[r2SCAN+rVV10] Ge₃SSeTe (P3m1, #156), sheet, 3 layers (remark: doubtful): work function = 6.06 eV
[PBE] VMoH (Cm), (010) surface, 4.7 Å film: work function = 3.91 eV
[PBE] As₂Sb₂S₃Te₃(010) slab (C2/m, #12), 6.0 Å film: work function = 4.65 eV
[PBEsol] TiMoN₂(112̄0) slab (P6̄m2, #187), 8.5 Å film: work function = 4.09 eV
[LDA] diniobium carbide(112̄0) slab (P3̄m1, #164), 7.8 Å film: work function = 3.24 eV
[PBE] B1 lead(II) sulfide(110) slab, 10.4 Å film: work function = 4.19 eV; vs expt.: PbS (Fm-3m): work function 4.8 eV
[r2SCAN+SOC] HfTiN(010) slab (Cmmm, #65), 15.0 Å film: work function = 3.62 eV
[PBE] ZrTa₂C₃(001) slab (Immm, #71), 14.5 Å film: work function = 4.21 eV
[PBE] YFe₂B₂(100) slab (I4/mmm, #139), 3.6 Å film: work function = 3.20 eV
[LDA] HfNbSe₄ (P2/m, #10), sheet, 2 layers: work function = 5.19 eV
[PBE] Ta₂CuAl(110) slab (Pmmm, #47), 4.6 Å film: work function = 4.68 eV
[PBE] nickel diarsenide(111) slab (Fm3̄m, #225), 10.2 Å film: work function = 4.75 eV
[PBE] CoNi₂Si₆(112̄0) slab (P3̄m1, #164), 5.6 Å film: work function = 4.79 eV
[revPBE] CoNiSi₄(101) slab (P4/mmm, #123), 12.3 Å film: work function = 4.83 eV
[LDA] Ni₃Te₂(010) slab (P2₁/m, #11), 7.6 Å film: work function = 4.81 eV
[PBEsol] indium monotelluride, (110) film, about 13 Å thick: work function = 4.37 eV
[PBEsol] Fe₂CoNi(110) slab (Pmmm, #47), 6.1 Å film: work function = 5.02 eV
[PBE] HfTiN2 (P4/mmm), (110) surface, 4.3 Å film: work function = 2.49 eV
[PBEsol] PdTe2 (P-3m1), (11-20) surface, 10.1 Å film: work function = 4.69 eV
[PBE+D3(BJ)] HfZrSe₂Te₂ (Pm, #6), sheet, 2 layers (remark: doubtful): work function = 4.82 eV
[PBE] Li₂LuIn(110) slab (Fm3̄m, #225), 9.6 Å film: work function = 3.20 eV
[PBE] PtNiAl₃, (11-20) film, about 8 Å thick: work function = 4.68 eV
[PBEsol+D3] indium(III) telluride (R3̄m, #166), sheet, 3 layers: work function = 5.09 eV
[PBEsol] tetragonal NiZn(110) slab, 3.8 Å film: work function = 4.53 eV